DFT results

With PBEsol, we obtain for Si substituting for Ti at the coincidence interface of C54 TiSi2(001) with Ru(0001) (one antisite atom per 0.79 nm², matched at 1:3 surface cells, rotated by 29.9°, Ru strained by 2% and 1.4%, with a the shortest axis and c the longest) (remark: the same calculation in r2SCAN missed its lab check; an idealized interface, with no sites tried inside the Ru; the conductor would break within itself first) a Rice-Wang change in the work of separation per antisite atom (negative if embrittling) (antisite atom on the TiSi2 fracture surface) of -0.68 eV.

With r²SCAN, we obtain for Ni substituting for Si at the (101) twin boundary in MnP-type NiSi (one antisite atom per 1.01 nm²) (remark: not checked against measurements; the fracture surfaces are metastable) a Rice-Wang change in the work of separation per antisite atom (negative if embrittling) (antisite atom left where the cleavage finds it) of -0.35 eV, a change in the work of separation per area (antisite atom left where the cleavage finds it) of -0.06 J/m² and a free-surface segregation energy from a substitutional site in bulk NiSi (negative if bound) (antisite atom left where the cleavage finds it) of -0.63 eV.